{"compound": "niobium trialuminide", "space_group": "I4/mmm", "system": "Pd diffusion by exchange with a vacancy, on the Al sublattice, in a pair with one Al vacancy", "method": "DFT-r2SCAN", "remark": "not checked against measurements; activation energies built on it missed their lab check", "migration barrier within the (001) plane [eV]": 1.96, "E_m (3D), upper bound [eV]": 2.02, "highest transition-state energy among the impurity hops, referenced to the ground-state impurity–vacancy complex [eV]": 1.96}
{"compound": "copper dialuminide", "space_group": "I4/mcm", "system": "Os diffusion by exchange with a vacancy, on the Al sublattice, in a pair with one Al vacancy", "method": "DFT-r2SCAN", "remark": "not checked against measurements; activation energies built on it missed their lab check", "E_m (3D) [eV]": 1.22, "highest transition-state energy among the impurity hops, referenced to the ground-state impurity–vacancy complex [eV]": 1.22}
{"compound": "diffusion of the pair of substitutional C and a vacancy on Si sites along the (211) twin boundary in C11b WSi2", "method": "DFT-PBEsol", "remark": "not checked against measurements", "E_m along [1-20] [eV]": 1.63, "E_m along [21-5] [eV]": 1.63, "migration barrier along the easiest direction, referenced to bulk [eV]": -0.29}
{"compound": "diffusion of the pair of substitutional Cl and a vacancy on Ni sites along the Σ7 (321)[-111] symmetric tilt grain boundary in CsCl-type NiAl", "method": "DFT-r2SCAN", "remark": "not checked against measurements; a path might leave an antisite behind", "E_m along [-111] [eV]": 2.07, "E_m along [1-45] [eV]": 2.44, "migration barrier along the easiest direction, referenced to bulk [eV]": -0.96, "migration barrier in the easiest direction minus the bulk's, plus the segregation energy [eV]": -2.87}